Computed values

When Cs2ScInI6 [Fm-3m] is calculated with HSE06, the computed direct gap Eg^dir is 2.55 eV.
We ran r²SCAN+rVV10 on ZnAl2Te4 [Pc] and found that its computed direct gap Eg^dir is 2.11 eV.
We ran r2SCAN on ilmenite KSbO3 and found that its computed direct gap Eg^dir is 3.80 eV.
When Mn2NI [Pna21] is calculated with r²SCAN+rVV10, the computed direct gap Eg^dir is 1.62 eV.
We ran r²SCAN+U on TlFeO2 [I-4] and found that its computed direct gap Eg^dir is 2.40 eV.
When PaOF3 [Pnma] is calculated with r²SCAN+rVV10, the computed direct gap Eg^dir is 3.72 eV.
When LaGaN2 [I-42d] is calculated with HSE06, the computed direct gap Eg^dir is 3.19 eV.
When Sr3CdO4 [R-3m] is calculated with HSE06, the computed direct gap Eg^dir is 3.98 eV.
When KTeO3 [Ima2] is calculated with HSE06, the computed direct gap Eg^dir is 3.13 eV.
When Ra3SrTh2O8 [Cm] is calculated with HSE06, the computed direct gap Eg^dir is 4.30 eV.
When TlAuCl2 [C2/m] is calculated with HSE06, the computed direct gap Eg^dir is 3.81 eV.
We ran HSE06 on Ba2IrH5 [I4mm] and found that its computed direct gap Eg^dir is 0.80 eV.